Computed values

gaseous VCl3(NHtBu)⁺, singlet, cation of: (tert-butylamido)trichlorovanadium; ωB97X-D3(BJ) (remark: the ion is at best metastable); largest ∠Cl–V–N: 109 deg